Computed values

* an isolated pair of neutral W and Tl atoms, lowest electronic state found, relative to the separate atoms: scalar-relativistic r2SCAN (remark: not checked against measurements) V(r = 0.45 Å) 7882.5 eV, V(r = 0.5 Å) 5494.6 eV, V(r = 0.6 Å) 2822.4 eV, V(r = 0.7 Å) 1567.4 eV, V(r = 0.8 Å) 909.9 eV, V(r = 0.9 Å) 546.9 eV
* neutral Fe atom interacting with a neutral Tc atom in vacuum, pair energy minus the sum of the isolated-atom energies, lowest state found: scalar-relativistic CCSD(T) (remark: not checked against measurements) V(r = 0.7 Å) 531.6 eV, V(r = 0.8 Å) 295.0 eV, V(r = 0.9 Å) 169.7 eV, V(r = 1 Å) 99.42 eV, V(r = 1.1 Å) 58.09 eV, V(r = 1.2 Å) 33.12 eV
* neutral N atom interacting with a neutral Ne atom in vacuum, pair energy minus the sum of the isolated-atom energies, lowest state found: scalar-relativistic CCSD(T) (remark: not checked against measurements) V(r = 0.3 Å) 769.0 eV, V(r = 0.35 Å) 539.7 eV, V(r = 0.4 Å) 382.7 eV, V(r = 0.45 Å) 274.5 eV, V(r = 0.5 Å) 199.1 eV, V(r = 0.6 Å) 108.1 eV
* neutral Ti atom interacting with a neutral Cs atom in vacuum, pair energy minus the sum of the isolated-atom energies, lowest state found: scalar-relativistic ωB97M-V (remark: not checked against measurements) V(r = 2.2 Å) 1.991 eV, V(r = 2.4 Å) 0.886 eV, V(r = 2.6 Å) 0.314 eV, V(r = 2.8 Å) -0.030 eV
* neutral Li atom interacting with a neutral Mo atom in vacuum, pair energy minus the sum of the isolated-atom energies, lowest state found: scalar-relativistic Hartree-Fock (remark: not checked against measurements) V(r = 0.1 Å) 8643.0 eV, V(r = 0.125 Å) 5967.8 eV, V(r = 0.15 Å) 4318.1 eV, V(r = 0.2 Å) 2519.6 eV, V(r = 0.25 Å) 1637.9 eV, V(r = 0.3 Å) 1130.5 eV
* neutral S atom interacting with a neutral Hf atom in vacuum, pair energy minus the sum of the isolated-atom energies, lowest state found: scalar-relativistic r2SCAN (remark: not checked against measurements; lacks spin-orbit coupling, which matters here) V(r = 0.9 Å) 195.7 eV, V(r = 1 Å) 122.7 eV, V(r = 1.1 Å) 77.36 eV, V(r = 1.2 Å) 49.53 eV, V(r = 1.3 Å) 31.45 eV, V(r = 1.4 Å) 18.51 eV
* neutral Ca atom interacting with a neutral Ti atom in vacuum, pair energy minus the sum of the isolated-atom energies, lowest state found: scalar-relativistic r2SCAN (remark: not checked against measurements; r2SCAN's free Ti atom has a configuration that isn't the lowest in CCSD(T)) V(r = 0.8 Å) 188.3 eV, V(r = 0.9 Å) 118.9 eV, V(r = 1 Å) 79.11 eV, V(r = 1.1 Å) 52.06 eV, V(r = 1.2 Å) 34.61 eV, V(r = 1.3 Å) 22.90 eV
* neutral Xe atom interacting with a neutral Cs atom in vacuum, pair energy minus the sum of the isolated-atom energies, lowest state found: scalar-relativistic PBE0 (remark: not checked against measurements) V(r = 0.8 Å) 826.4 eV, V(r = 0.9 Å) 539.4 eV, V(r = 1 Å) 360.4 eV, V(r = 1.1 Å) 249.9 eV, V(r = 1.2 Å) 178.2 eV, V(r = 1.3 Å) 129.6 eV